DFT results

[DFT (r2SCAN)] Mg2RuSn (space group P63/mmc): √⟨v_F²⟩ = 5.13 10⁵ m/s
[DFT (r2SCAN)] ZrCuSn (space group Pnma): √⟨v_F²⟩ = 4.33 10⁵ m/s